At the HSE06 level, TiV₃O₆ [R3, no. 146] shows a calculated electronic band gap of 1.2 eV.

At the vdW-DF2 level, SnSe2 [I-42d] (remark: doubtful: it relaxed to a cell whose proportions differ from the given one's by over 8%) shows a calculated electronic band gap of 0.6 eV. In experiments on SnSe2 (P-3m1), the band gap is 1.02 eV.

At the r²SCAN level, Ti6GeSi2 [P-62m] shows a calculated electronic band gap of 0.0 eV.

According to LDA, Ag₆As₂O₆SeS [R3, no. 146] has a calculated electronic band gap of 0.5 eV.